Simulation summary

Nb2MoGa2 (P4/mbm), (1 0 0) slab, 6.7 Å film by r²SCAN → WF 4.30 eV
Cs2MnBr6 (Fm-3m), (1 1 1) slab, 12.2 Å film by GGA-PBEsol → E_vac − E_VBM 5.91 eV